Computed values

CuRuCo$_4$Ni$_4$ (P2/m) / r²SCAN / volume 11.1 Å³ per atom
Cu$_2$SOH$_2$ (Pmn2$_1$) / RPA@r²SCAN (remark: doubtful: it includes the strain energy of another functional's geometry) / formation energy -0.39 eV per atom
Ti4ZnCoN2 (Amm2) / PET-OMat-S (machine-learned potential) (remark: without LO-TO splitting) / highest zone-center phonon 598 cm⁻¹
SnGe$_9$ (Cm) / r²SCAN / lowest optical phonon at the zone centre (negative if imaginary) 59.21 cm⁻¹
LaCoAl$_5$ (P4/mmm) / MACE-MPA-0 (machine-learned potential) (remark: without LO-TO splitting) / highest zone-center phonon 364 cm⁻¹
Sr$_2$SeF$_2$ (I4/mmm) / r²SCAN / volume 20.7 Å³ per atom
Sr$_2$ScAgF$_8$ (I4/mmm) / DD-RSH-CAM / theoretical band gap 8.89 eV
NaRh$_3$B (P6/mmm), on the lattice of NaPt3B / PBEsol / density of states within about 0.2 eV of the Fermi level 1.087 states/eV per atom
ZrHfCN (I-4m2) / PBEsol / phonon-limited resistivity at 300 K 11.9 μΩ cm
monoclinic Ba$_2$BiTaO$_6$, -2% uniaxial strain along [001] / HSE06+BSE / refractive index at 589 nm with excitons 2.449
HgTaPd (P4/nmm), on the lattice of HgHfPd / r²SCAN / lowest optical phonon at the zone centre (negative if imaginary) 28.76 cm⁻¹
scheelite-type BaMoO4 (I41/a), +1.5% biaxial strain in the (001) plane / vdW-DF / energy relative to the unstrained cell 2.201 meV/atom / mean in-plane stress, positive in tension 1.275 GPa
NbMoSi$_2$ (Imm2) / r²SCAN / density of states within about 0.2 eV of the Fermi level 0.569 states/eV per atom / mean Fermi velocity 3.353 10⁵ m/s / Drude plasma energy (mean over directions) 3.612 eV / resistivity times mean free path, ρλ (mean over directions) 15.42 10⁻¹⁶ Ω m²
Cd$_4$HgSSe$_4$ (R3m) / r²SCAN (remark: without LO-TO splitting) / highest zone-center phonon 272 cm⁻¹
potassium calcium bromide (Cmcm), -2.25% biaxial strain in the (001) plane / PBEsol (remark: without LO-TO splitting) / highest zone-center phonon 222 cm⁻¹
Ni$_2$CuSn (P4/mmm) / r²SCAN / density of states within about 0.4 eV of the Fermi level 0.492 states/eV per atom